Relaxed structures from a DFT study of these cases:
- bis(ethylcyclopentadienyl)ruthenium adsorbed on a full inhibitor layer of benzenethiol (bound by PhSH → C6H5S* + ½ H2; 1.9 per nm²) on bare Ru(0001)
- the reaction Ru(EtCp)2 → C14H17Ru* + H* (by C-H scission; Ru(EtCp)2 = bis(ethylcyclopentadienyl)ruthenium) at a full inhibitor layer of benzenethiol (bound by PhSH → C6H5S* + ½ H2; 1.9 per nm²) on bare Ru(0001)
- the reaction [C6H5S]* + Ru(EtCp)2 → EtCp* + [C6H5S]Ru(EtCp)* (Ru(EtCp)2 = bis(ethylcyclopentadienyl)ruthenium) at a full inhibitor layer of benzenethiol (bound by PhSH → C6H5S* + ½ H2; 1.9 per nm²) on bare Ru(0001)
- bis(ethylcyclopentadienyl)ruthenium adsorbed on a full inhibitor layer of benzenethiol (bound by PhSH → C6H5S* + ½ H2; 1.9 per nm²), less one molecule per cell, on bare Ru(0001)
- the reaction Ru(EtCp)2 → C14H17Ru* + H* (by C-H scission; Ru(EtCp)2 = bis(ethylcyclopentadienyl)ruthenium) at a full inhibitor layer of benzenethiol (bound by PhSH → C6H5S* + ½ H2; 1.9 per nm²), less one molecule per cell, on bare Ru(0001)

They can include metastable forms and reference structures, such as a clean host or a free molecule. Learned potentials proposed many of the starting structures, and made any amorphous part.

A slab (C32H33Ru101S3), relaxed in r2SCAN+rVV10 with the first 50 atoms held:
169
Lattice="13.485 0 0 -6.7425 11.6784 0 0 0 30" pbc="T T F"
Ru 0 1.557 6
Ru 2.697 1.557 6
Ru 5.394 1.557 6
Ru 8.091 1.557 6
Ru 10.788 1.557 6
Ru -1.349 3.893 6
Ru 1.348 3.893 6
Ru 4.045 3.893 6
Ru 6.742 3.893 6
Ru 9.439 3.893 6
Ru -2.697 6.229 6
Ru 0 6.229 6
Ru 2.697 6.229 6
Ru 5.394 6.229 6
Ru 8.091 6.229 6
Ru -4.046 8.564 6
Ru -1.349 8.564 6
Ru 1.348 8.564 6
Ru 4.045 8.564 6
Ru 6.742 8.564 6
Ru -5.394 10.9 6
Ru -2.697 10.9 6
Ru 0 10.9 6
Ru 2.697 10.9 6
Ru 5.394 10.9 6
Ru 1.348 0.779 8.126
Ru 4.045 0.779 8.126
Ru 6.742 0.779 8.126
Ru 9.439 0.779 8.126
Ru 12.136 0.779 8.126
Ru 0 3.114 8.126
Ru 2.697 3.114 8.126
Ru 5.394 3.114 8.126
Ru 8.091 3.114 8.126
Ru 10.788 3.114 8.126
Ru -1.349 5.45 8.126
Ru 1.348 5.45 8.126
Ru 4.045 5.45 8.126
Ru 6.742 5.45 8.126
Ru 9.439 5.45 8.126
Ru -2.697 7.786 8.126
Ru 0 7.786 8.126
Ru 2.697 7.786 8.126
Ru 5.394 7.786 8.126
Ru 8.091 7.786 8.126
Ru -4.046 10.121 8.126
Ru -1.349 10.121 8.126
Ru 1.348 10.121 8.126
Ru 4.045 10.121 8.126
Ru 6.742 10.121 8.126
Ru 8.098 1.547 10.246
Ru -0.019 1.568 10.227
Ru 2.707 1.562 10.219
Ru 5.401 1.568 10.244
Ru 10.778 1.554 10.25
Ru 9.44 3.88 10.221
Ru -2.677 6.237 10.227
Ru 2.696 6.207 10.227
Ru 8.075 6.24 10.237
Ru -1.344 8.573 10.25
Ru 1.339 8.571 10.219
Ru 4.065 8.573 10.238
Ru -5.394 10.88 10.237
Ru -0.012 10.901 10.245
Ru -1.353 3.89 10.271
Ru 1.356 3.888 10.274
Ru 4.054 3.882 10.25
Ru 6.746 3.89 10.277
Ru 0.005 6.234 10.273
Ru 5.393 6.234 10.271
Ru -4.048 8.558 10.271
Ru 6.744 8.562 10.254
Ru -2.697 10.9 10.275
Ru 2.697 10.896 10.276
Ru 5.401 10.897 10.271
Ru 1.333 0.768 12.259
Ru 6.743 0.779 12.283
Ru 9.425 0.769 12.293
Ru -0.004 3.142 12.305
Ru 2.704 3.134 12.348
Ru 5.412 3.103 12.295
Ru 10.81 3.099 12.347
Ru -1.315 5.436 12.303
Ru 1.328 5.429 12.307
Ru 6.735 5.436 12.31
Ru 4.097 5.464 12.349
Ru 9.445 5.466 12.257
Ru 5.406 7.735 12.349
Ru -2.732 7.818 12.349
Ru -0.016 7.777 12.343
Ru 2.714 7.775 12.258
Ru -4.026 10.119 12.309
Ru -1.346 10.139 12.293
Ru 4.038 10.135 12.312
Ru 6.699 10.134 12.347
Ru 12.129 0.725 12.351
Ru 4.082 0.77 12.366
Ru 8.073 3.084 12.369
Ru 8.131 7.813 12.352
Ru 1.335 10.155 12.37
C 1.254 2.132 14.324
C 10.656 4.826 14.308
C 8.184 4.871 14.348
S 4.378 6.791 14.324
C 1.555 7.057 14.311
S -4.026 7.394 14.321
C 2.846 9.163 14.349
S 6.394 11.481 14.323
C -4.265 11.663 14.339
C 1.226 0.695 14.357
C 9.434 5.584 14.354
C 2.828 7.725 14.354
C 3.73 0.689 14.502
C 3.723 2.124 14.487
C 9.389 2.71 14.492
C 2.492 2.863 14.482
C 8.155 3.435 14.511
C 10.656 3.39 14.482
H -1.899 5.367 14.523
H 1.54 5.985 14.542
C 0.318 7.785 14.479
C 0.373 9.221 14.492
C 1.623 9.916 14.512
H 0.317 2.651 14.552
H 7.279 5.438 14.601
H 3.793 9.655 14.602
H -4.29 10.594 14.588
H 9.38 1.674 14.824
H 4.619 2.645 14.818
H -0.516 9.753 14.823
H 2.47 3.842 14.945
H 4.559 0.171 14.971
H 11.498 2.914 14.973
H 7.281 2.981 14.964
H -0.514 7.294 14.97
H 1.677 10.901 14.962
H -0.231 4.309 15.665
C -0.089 5 16.483
H -2.154 5.815 16.84
H 2.118 4.872 16.893
H 2.25 0.614 17.064
H -0.126 1.312 17.089
C 1.152 5.3 17.125
C -1.104 5.804 17.096
H 3.1 7.722 17.237
H 2.164 2.361 17.326
C 1.923 1.388 17.76
H 1.87 8.841 17.824
C 0.43 1.273 18.032
C 0.918 6.288 18.132
C -0.478 6.595 18.106
C 2.619 8.111 18.138
H 11.212 2.392 18.392
H 0.217 0.286 18.462
Ru -0.243 4.471 18.574
H 2.504 1.276 18.678
H 3.376 8.629 18.73
H -0.974 7.307 18.751
C 1.971 6.976 18.937
C -0.109 2.321 18.956
C -1.477 2.743 19.032
H 2.735 6.252 19.235
H 1.53 7.367 19.858
C 0.604 3.028 19.978
C -1.604 3.696 20.088
H 1.659 2.941 20.187
H 10.973 4.195 20.389
C -0.313 3.872 20.673
H -0.073 4.528 21.495

A slab (C32H33Ru101S3), relaxed in r2SCAN+rVV10 with the first 50 atoms held:
169
Lattice="13.485 0 0 -6.7425 11.6784 0 0 0 30" pbc="T T F"
Ru 0 1.557 6
Ru 2.697 1.557 6
Ru 5.394 1.557 6
Ru 8.091 1.557 6
Ru 10.788 1.557 6
Ru -1.349 3.893 6
Ru 1.348 3.893 6
Ru 4.045 3.893 6
Ru 6.742 3.893 6
Ru 9.439 3.893 6
Ru -2.697 6.229 6
Ru 0 6.229 6
Ru 2.697 6.229 6
Ru 5.394 6.229 6
Ru 8.091 6.229 6
Ru -4.046 8.564 6
Ru -1.349 8.564 6
Ru 1.348 8.564 6
Ru 4.045 8.564 6
Ru 6.742 8.564 6
Ru -5.394 10.9 6
Ru -2.697 10.9 6
Ru 0 10.9 6
Ru 2.697 10.9 6
Ru 5.394 10.9 6
Ru 1.348 0.779 8.126
Ru 4.045 0.779 8.126
Ru 6.742 0.779 8.126
Ru 9.439 0.779 8.126
Ru 12.136 0.779 8.126
Ru 0 3.114 8.126
Ru 2.697 3.114 8.126
Ru 5.394 3.114 8.126
Ru 8.091 3.114 8.126
Ru 10.788 3.114 8.126
Ru -1.349 5.45 8.126
Ru 1.348 5.45 8.126
Ru 4.045 5.45 8.126
Ru 6.742 5.45 8.126
Ru 9.439 5.45 8.126
Ru -2.697 7.786 8.126
Ru 0 7.786 8.126
Ru 2.697 7.786 8.126
Ru 5.394 7.786 8.126
Ru 8.091 7.786 8.126
Ru -4.046 10.121 8.126
Ru -1.349 10.121 8.126
Ru 1.348 10.121 8.126
Ru 4.045 10.121 8.126
Ru 6.742 10.121 8.126
Ru 8.098 1.547 10.247
Ru -0.02 1.568 10.227
Ru 2.708 1.563 10.219
Ru 5.4 1.567 10.246
Ru 10.778 1.554 10.249
Ru 9.44 3.88 10.221
Ru -2.678 6.238 10.226
Ru 2.696 6.207 10.228
Ru 8.074 6.24 10.236
Ru 1.338 8.571 10.219
Ru 4.065 8.573 10.239
Ru -5.393 10.879 10.236
Ru -0.012 10.901 10.245
Ru -1.354 3.889 10.272
Ru 1.356 3.888 10.275
Ru 4.055 3.882 10.251
Ru 6.746 3.89 10.278
Ru 0.005 6.234 10.272
Ru 5.393 6.234 10.27
Ru -4.048 8.558 10.27
Ru -1.344 8.572 10.251
Ru 6.744 8.562 10.25
Ru -2.697 10.901 10.275
Ru 2.697 10.896 10.276
Ru 5.401 10.896 10.269
Ru 1.333 0.77 12.252
Ru 6.743 0.78 12.284
Ru 9.427 0.769 12.294
Ru -0.003 3.143 12.308
Ru 5.412 3.104 12.297
Ru 10.81 3.099 12.348
Ru -1.316 5.438 12.303
Ru 1.327 5.43 12.307
Ru 6.735 5.436 12.311
Ru 4.097 5.465 12.349
Ru 9.445 5.467 12.258
Ru 5.407 7.736 12.348
Ru -2.734 7.82 12.35
Ru -0.017 7.776 12.345
Ru 2.713 7.774 12.26
Ru 8.129 7.814 12.35
Ru -4.026 10.119 12.309
Ru -1.346 10.139 12.294
Ru 4.039 10.135 12.313
Ru 6.702 10.133 12.343
Ru 12.13 0.725 12.351
Ru 4.081 0.769 12.364
Ru 2.705 3.136 12.35
Ru 8.074 3.086 12.367
Ru 1.336 10.155 12.366
C 1.239 0.702 14.348
C 1.257 2.141 14.329
C 10.652 4.847 14.303
C 8.182 4.867 14.347
S 4.383 6.798 14.322
C 1.564 7.056 14.326
S -4.04 7.403 14.321
C 2.843 9.169 14.343
S 6.413 11.476 14.31
C -4.25 11.674 14.34
C 9.424 5.593 14.353
C 2.832 7.731 14.358
C 3.742 0.704 14.508
C 3.728 2.138 14.494
C 9.412 2.719 14.5
C 2.495 2.87 14.49
C 8.169 3.43 14.512
C 10.67 3.412 14.483
H -1.911 5.401 14.514
C 0.322 7.779 14.483
C 0.369 9.215 14.488
C 1.616 9.917 14.506
H 0.323 2.654 14.584
H 7.271 5.424 14.602
H 1.561 5.987 14.564
H 3.788 9.668 14.594
H -4.273 10.606 14.59
H 9.414 1.683 14.833
H 4.623 2.664 14.821
H -0.522 9.744 14.819
H 2.475 3.857 14.935
H 4.576 0.189 14.969
H 7.3 2.966 14.963
H 11.522 2.961 14.98
H -0.511 7.289 14.974
H 1.664 10.902 14.956
H -0.1 4.65 15.368
H 12.135 1.268 16.44
C -0.057 4.919 16.416
H -2.079 5.818 16.808
H 1.198 0.747 16.899
H 2.031 4.342 17.006
C -1.098 5.548 17.17
C 1.073 4.761 17.276
C 12.182 1.635 17.456
H 10.164 2.55 17.781
C 1.087 0.757 17.986
Ru -0.613 3.622 18.069
C 11.139 2.296 18.169
H 3.224 0.757 18.332
C -0.175 1.483 18.325
H 2.49 2.369 18.306
H -5.768 11.386 18.286
C -0.606 5.764 18.491
C 2.345 1.334 18.622
C 0.736 5.274 18.568
H 3.097 6.693 18.735
H -1.151 6.223 19.302
C 11.613 2.558 19.49
C -0.537 2.058 19.586
C 2.499 6.68 19.648
H 1.855 7.562 19.634
H 2.287 1.323 19.713
C 1.664 5.399 19.731
H 2.326 4.529 19.763
H 11.057 3.039 20.28
H 0.088 2.101 20.465
H 3.176 6.765 20.5
H 1.087 5.388 20.659

A slab (C32H33Ru101S3), relaxed in r2SCAN+rVV10 with the first 50 atoms held:
169
Lattice="13.485 0 0 -6.7425 11.6784 0 0 0 30" pbc="T T F"
Ru 0 1.557 6
Ru 2.697 1.557 6
Ru 5.394 1.557 6
Ru 8.091 1.557 6
Ru 10.788 1.557 6
Ru -1.349 3.893 6
Ru 1.348 3.893 6
Ru 4.045 3.893 6
Ru 6.742 3.893 6
Ru 9.439 3.893 6
Ru -2.697 6.229 6
Ru 0 6.229 6
Ru 2.697 6.229 6
Ru 5.394 6.229 6
Ru 8.091 6.229 6
Ru -4.046 8.564 6
Ru -1.349 8.564 6
Ru 1.348 8.564 6
Ru 4.045 8.564 6
Ru 6.742 8.564 6
Ru -5.394 10.9 6
Ru -2.697 10.9 6
Ru 0 10.9 6
Ru 2.697 10.9 6
Ru 5.394 10.9 6
Ru 1.348 0.779 8.126
Ru 4.045 0.779 8.126
Ru 6.742 0.779 8.126
Ru 9.439 0.779 8.126
Ru 12.136 0.779 8.126
Ru 0 3.114 8.126
Ru 2.697 3.114 8.126
Ru 5.394 3.114 8.126
Ru 8.091 3.114 8.126
Ru 10.788 3.114 8.126
Ru -1.349 5.45 8.126
Ru 1.348 5.45 8.126
Ru 4.045 5.45 8.126
Ru 6.742 5.45 8.126
Ru 9.439 5.45 8.126
Ru -2.697 7.786 8.126
Ru 0 7.786 8.126
Ru 2.697 7.786 8.126
Ru 5.394 7.786 8.126
Ru 8.091 7.786 8.126
Ru -4.046 10.121 8.126
Ru -1.349 10.121 8.126
Ru 1.348 10.121 8.126
Ru 4.045 10.121 8.126
Ru 6.742 10.121 8.126
Ru -0.02 1.57 10.234
Ru 2.707 1.564 10.227
Ru 9.446 3.895 10.227
Ru -2.676 6.245 10.23
Ru 2.701 6.192 10.222
Ru 8.084 6.238 10.229
Ru -1.334 8.567 10.244
Ru 1.339 8.57 10.217
Ru 4.065 8.569 10.221
Ru 6.748 8.565 10.24
Ru -5.399 10.888 10.233
Ru -0.017 10.929 10.249
Ru 2.697 10.903 10.232
Ru 5.385 10.889 10.239
Ru 5.415 1.549 10.269
Ru 8.087 1.546 10.252
Ru 10.778 1.564 10.253
Ru -1.357 3.892 10.263
Ru 1.349 3.883 10.272
Ru 4.057 3.877 10.258
Ru 6.739 3.879 10.259
Ru -0.003 6.234 10.266
Ru 5.388 6.227 10.252
Ru -4.052 8.552 10.26
Ru -2.697 10.905 10.27
Ru 2.707 7.728 12.241
Ru 9.477 0.737 12.295
Ru 12.082 0.701 12.32
Ru 1.303 0.761 12.278
Ru 4.034 0.766 12.338
Ru -0.01 3.118 12.294
Ru 5.43 3.134 12.299
Ru 8.101 3.133 12.283
Ru 1.37 5.429 12.285
Ru 6.745 5.429 12.264
Ru 9.388 5.438 12.314
Ru 5.419 7.733 12.303
Ru 0.028 7.801 12.328
Ru 8.121 7.779 12.349
Ru -2.724 7.872 12.323
Ru -4.065 10.124 12.291
Ru 1.314 10.139 12.321
Ru 6.68 10.13 12.316
Ru -1.347 10.153 12.285
Ru 2.695 3.123 12.357
Ru 10.791 3.078 12.389
Ru -1.287 5.451 12.424
Ru 4.108 5.456 12.365
Ru 3.99 10.071 12.354
Ru 6.709 0.784 12.622
H 8.186 1.541 13.275
C 1.063 2.082 14.348
C -3.442 6.023 14.34
S 4.599 6.79 14.31
C 1.854 7.265 14.332
S -4.059 7.704 14.331
C 3.149 7.857 14.333
S 6.237 11.408 14.309
C -4.467 11.617 14.307
C 1.038 0.647 14.372
C 3.524 0.642 14.435
C 9.852 3.561 14.445
C 9.213 4.873 14.424
C 0.643 8.06 14.412
C 3.339 9.311 14.384
C 0.838 9.5 14.414
C 2.123 10.103 14.445
C 3.525 2.075 14.48
C 2.304 2.812 14.494
C 11.271 3.429 14.5
C -1.386 4.627 14.53
C -2 5.9 14.459
H -4.487 10.547 14.549
H 0.136 2.586 14.611
H 1.79 6.196 14.567
H 7.038 3.33 14.738
H 0.009 10.1 14.748
C 6.587 1.133 14.773
H 4.422 2.567 14.829
H 9.262 2.735 14.829
H 8.203 4.974 14.805
H 2.179 11.125 14.803
H 4.34 0.111 14.89
H 11.665 2.517 14.934
H -1.494 6.757 14.871
H 4.208 9.668 14.939
H 2.287 3.787 14.97
H -0.403 4.568 14.988
H -0.134 7.696 15.077
C 6.705 2.472 15.31
H 10.64 0.68 15.724
C 6.09 0.378 15.905
H -0.87 10.999 15.941
H 4.346 4.594 16.137
C 10.058 0.82 16.625
C 6.169 2.571 16.638
Ru 7.898 1.267 16.697
C 5.776 1.248 17.001
H 10.244 3.018 17.047
H 6.657 4.584 17.116
H 2.614 10.421 17.091
C 4.507 4.355 17.19
C 9.851 2.051 17.323
C 5.926 3.824 17.413
C 2.646 11.468 17.353
H 3.765 3.61 17.489
H 4.334 5.266 17.767
H 5.33 0.95 17.94
C 8.769 0.386 18.489
C 9.047 1.791 18.476
H 6.083 3.634 18.478
H 8.547 3.764 19.081
H 1.436 11.55 19.233
C 8.681 2.778 19.535
H 7.718 2.5 19.974
H 10.709 3.153 20.215
C 9.746 2.852 20.631
H 9.88 1.879 21.107
H 9.467 3.572 21.402

A slab (C32H33Ru101S3), relaxed in r2SCAN+rVV10 with the first 50 atoms held:
169
Lattice="13.485 0 0 -6.7425 11.6784 0 0 0 30" pbc="T T F"
Ru 0 1.557 6
Ru 2.697 1.557 6
Ru 5.394 1.557 6
Ru 8.091 1.557 6
Ru 10.788 1.557 6
Ru -1.349 3.893 6
Ru 1.348 3.893 6
Ru 4.045 3.893 6
Ru 6.742 3.893 6
Ru 9.439 3.893 6
Ru -2.697 6.229 6
Ru 0 6.229 6
Ru 2.697 6.229 6
Ru 5.394 6.229 6
Ru 8.091 6.229 6
Ru -4.046 8.564 6
Ru -1.349 8.564 6
Ru 1.348 8.564 6
Ru 4.045 8.564 6
Ru 6.742 8.564 6
Ru -5.394 10.9 6
Ru -2.697 10.9 6
Ru 0 10.9 6
Ru 2.697 10.9 6
Ru 5.394 10.9 6
Ru 1.348 0.779 8.126
Ru 4.045 0.779 8.126
Ru 6.742 0.779 8.126
Ru 9.439 0.779 8.126
Ru 12.136 0.779 8.126
Ru 0 3.114 8.126
Ru 2.697 3.114 8.126
Ru 5.394 3.114 8.126
Ru 8.091 3.114 8.126
Ru 10.788 3.114 8.126
Ru -1.349 5.45 8.126
Ru 1.348 5.45 8.126
Ru 4.045 5.45 8.126
Ru 6.742 5.45 8.126
Ru 9.439 5.45 8.126
Ru -2.697 7.786 8.126
Ru 0 7.786 8.126
Ru 2.697 7.786 8.126
Ru 5.394 7.786 8.126
Ru 8.091 7.786 8.126
Ru -4.046 10.121 8.126
Ru -1.349 10.121 8.126
Ru 1.348 10.121 8.126
Ru 4.045 10.121 8.126
Ru 6.742 10.121 8.126
Ru -0.022 1.578 10.235
Ru 2.711 1.566 10.227
Ru 10.777 1.567 10.248
Ru 9.443 3.895 10.225
Ru -2.673 6.242 10.233
Ru 2.7 6.191 10.221
Ru 8.08 6.24 10.227
Ru -1.334 8.563 10.246
Ru 1.337 8.568 10.219
Ru 4.063 8.568 10.224
Ru 6.744 8.566 10.242
Ru -5.401 10.876 10.225
Ru -0.019 10.923 10.249
Ru 2.699 10.904 10.229
Ru 5.386 10.885 10.241
Ru 5.408 1.543 10.27
Ru 8.085 1.546 10.252
Ru -1.347 3.882 10.27
Ru 1.335 3.884 10.259
Ru 4.061 3.88 10.257
Ru 6.745 3.879 10.259
Ru -0.004 6.233 10.264
Ru 5.388 6.226 10.252
Ru -4.049 8.545 10.263
Ru -2.697 10.903 10.255
Ru 1.33 0.735 12.238
Ru 2.698 7.722 12.244
Ru 9.478 0.739 12.293
Ru 12.077 0.703 12.31
Ru 4.023 0.778 12.336
Ru 5.423 3.136 12.294
Ru 8.117 3.129 12.29
Ru 1.357 5.425 12.276
Ru 6.745 5.433 12.266
Ru 9.383 5.448 12.304
Ru 5.417 7.731 12.306
Ru 0.027 7.808 12.334
Ru 8.12 7.786 12.349
Ru -2.717 7.855 12.324
Ru -4.065 10.119 12.28
Ru 1.311 10.137 12.313
Ru 6.691 10.138 12.327
Ru -1.36 10.161 12.282
Ru 0.037 3.072 12.369
Ru 2.726 3.14 12.359
Ru 10.777 3.082 12.378
Ru -1.295 5.459 12.423
Ru 4.107 5.46 12.356
Ru 3.994 10.065 12.357
Ru 6.689 0.777 12.582
H 8.161 1.526 13.268
C 2.209 0.245 14.324
C 0.917 0.826 14.336
C -3.471 6.063 14.334
S 4.592 6.762 14.316
C 1.86 7.304 14.347
S -4.065 7.752 14.33
C 3.169 7.863 14.334
S 6.216 11.441 14.305
C 3.399 1.054 14.402
C 0.737 2.275 14.402
C 9.754 3.606 14.439
C 9.153 4.932 14.409
C 0.669 8.128 14.417
C 3.404 9.311 14.388
C 0.907 9.563 14.413
C 2.21 10.131 14.433
C 3.229 2.497 14.473
C 1.938 3.081 14.512
C 11.166 3.44 14.502
C -1.461 4.615 14.536
C -2.032 5.905 14.465
H 1.771 6.243 14.589
H -4.449 10.857 14.564
C 6.479 1.11 14.714
H 6.876 3.317 14.718
H 9.139 2.792 14.817
H 4.062 3.083 14.843
H 8.139 5.058 14.769
H 0.112 10.192 14.766
H 2.288 11.155 14.777
H 11.532 2.515 14.926
H 1.84 4.084 14.914
H -1.499 6.745 14.881
H 4.218 0.635 14.957
H -0.119 2.598 14.983
H -0.48 4.53 14.988
H 4.276 9.644 14.953
H -0.126 7.787 15.075
C 6.529 2.447 15.265
C 5.966 0.323 15.817
H 10.536 0.778 15.779
H -1.01 10.946 15.811
H 6.375 5.285 16.049
C 5.955 2.508 16.578
C 9.912 0.884 16.656
Ru 7.731 1.251 16.666
C 5.606 1.169 16.918
H 10.006 3.079 17.115
H 7.623 4.638 17.125
C 6.569 4.918 17.059
H 2.533 10.454 17.066
H 4.625 4.022 17.226
C 2.515 11.497 17.343
C 9.635 2.096 17.363
C 5.672 3.733 17.389
H 6.386 5.752 17.739
H 5.139 0.847 17.838
C 8.58 0.371 18.467
C 8.806 1.786 18.488
H 5.751 3.48 18.451
H 8.216 3.721 19.147
H 1.246 11.5 19.184
C 8.376 2.724 19.566
H 7.414 2.394 19.97
H 10.37 3.15 20.313
C 9.409 2.798 20.693
H 9.569 1.814 21.138
H 9.083 3.48 21.48

A slab (C26H28Ru101S2), relaxed in r2SCAN+rVV10 with the first 50 atoms held:
157
Lattice="13.485 0 0 -6.7425 11.6784 0 0 0 25" pbc="T T F"
Ru 0 1.557 6
Ru 2.697 1.557 6
Ru 5.394 1.557 6
Ru 8.091 1.557 6
Ru 10.788 1.557 6
Ru -1.349 3.893 6
Ru 1.348 3.893 6
Ru 4.045 3.893 6
Ru 6.742 3.893 6
Ru 9.439 3.893 6
Ru -2.697 6.229 6
Ru 0 6.229 6
Ru 2.697 6.229 6
Ru 5.394 6.229 6
Ru 8.091 6.229 6
Ru -4.046 8.564 6
Ru -1.349 8.564 6
Ru 1.348 8.564 6
Ru 4.045 8.564 6
Ru 6.742 8.564 6
Ru -5.394 10.9 6
Ru -2.697 10.9 6
Ru 0 10.9 6
Ru 2.697 10.9 6
Ru 5.394 10.9 6
Ru 1.348 0.779 8.126
Ru 4.045 0.779 8.126
Ru 6.742 0.779 8.126
Ru 9.439 0.779 8.126
Ru 12.136 0.779 8.126
Ru 0 3.114 8.126
Ru 2.697 3.114 8.126
Ru 5.394 3.114 8.126
Ru 8.091 3.114 8.126
Ru 10.788 3.114 8.126
Ru -1.349 5.45 8.126
Ru 1.348 5.45 8.126
Ru 4.045 5.45 8.126
Ru 6.742 5.45 8.126
Ru 9.439 5.45 8.126
Ru -2.697 7.786 8.126
Ru 0 7.786 8.126
Ru 2.697 7.786 8.126
Ru 5.394 7.786 8.126
Ru 8.091 7.786 8.126
Ru -4.046 10.121 8.126
Ru -1.349 10.121 8.126
Ru 1.348 10.121 8.126
Ru 4.045 10.121 8.126
Ru 6.742 10.121 8.126
Ru 8.086 1.549 10.232
Ru -0.014 1.568 10.238
Ru 2.692 1.558 10.228
Ru 5.387 1.554 10.248
Ru 10.775 1.575 10.245
Ru -2.691 6.23 10.222
Ru 2.693 6.196 10.231
Ru 5.394 6.222 10.239
Ru -4.037 8.553 10.233
Ru -1.343 8.558 10.237
Ru 1.336 8.572 10.223
Ru 4.052 8.578 10.235
Ru -5.395 10.896 10.242
Ru -0.007 10.9 10.246
Ru 2.699 10.901 10.238
Ru 5.387 10.893 10.25
Ru -1.351 3.882 10.272
Ru 1.354 3.875 10.265
Ru 4.047 3.886 10.259
Ru 6.748 3.902 10.252
Ru 9.441 3.909 10.276
Ru 0.004 6.227 10.252
Ru 8.088 6.219 10.251
Ru 6.75 8.562 10.251
Ru -2.698 10.906 10.262
Ru 1.397 0.739 12.335
Ru 12.069 0.716 12.318
Ru 4.081 0.768 12.294
Ru 6.717 0.788 12.268
Ru 9.437 0.798 12.27
Ru 5.427 3.101 12.274
Ru 8.12 3.122 12.318
Ru 10.771 3.114 12.313
Ru -1.352 5.448 12.287
Ru 1.342 5.419 12.285
Ru 6.787 5.403 12.335
Ru 4.105 5.477 12.338
Ru -2.711 7.725 12.316
Ru 2.683 7.74 12.25
Ru 5.399 7.738 12.301
Ru -0.001 7.802 12.342
Ru -4.041 10.099 12.293
Ru -1.358 10.155 12.277
Ru 6.704 10.167 12.327
Ru -0.033 3.145 12.432
Ru 2.763 3.123 12.401
Ru 9.434 5.411 12.387
Ru 8.048 7.791 12.355
Ru 3.986 10.088 12.356
Ru 1.309 10.166 12.36
C -4.261 8.563 14.106
H -4.101 9.671 14.237
S 4.501 6.822 14.318
C 3.062 7.909 14.348
S 6.161 11.401 14.328
C 1.999 0.901 14.444
C 0.589 1.079 14.368
H 7.655 1.727 14.443
C 1.751 7.353 14.365
C -3.153 7.643 14.406
C 0.555 8.174 14.438
C 3.28 9.357 14.397
C 2.857 2.081 14.47
C 0.001 2.408 14.488
C 2.298 3.391 14.514
C 0.853 3.543 14.514
C 7.983 7.967 14.549
C 0.776 9.62 14.481
C 2.084 10.177 14.504
Ru 8.316 4.725 14.591
H 1.661 6.295 14.616
H 5.549 3.434 14.657
H 3.868 1.938 14.84
H -2.253 8.073 14.845
H 7.123 8.565 14.821
H -0.042 10.237 14.845
H -4.336 11.65 14.819
H -0.993 2.472 14.913
H 2.894 4.197 14.93
H 0.454 4.461 14.919
H 4.163 9.697 14.941
H 2.213 11.193 14.866
H -1.079 5.943 15.023
C 7.617 2.627 15.05
H -0.255 7.794 15.056
C 6.484 3.483 15.207
H -1.913 4.416 15.242
C -3.744 6.531 15.223
H 10.242 1.832 15.347
C 8.337 6.785 15.353
C -1.601 5.323 15.763
C 8.62 3.024 16.001
C 6.766 4.402 16.238
C 9.871 2.261 16.287
C -2.815 6.052 16.309
H 7.826 6.675 16.303
H -0.895 5.063 16.556
H 6.107 5.192 16.564
H 10.647 2.938 16.656
C 8.064 4.107 16.744
H -2.477 6.941 16.863
H 8.835 0.478 16.986
H 10.161 5.418 17.029
C 9.636 1.146 17.311
H 10.541 0.55 17.442
H 8.533 4.607 17.576
H 9.35 1.559 18.28
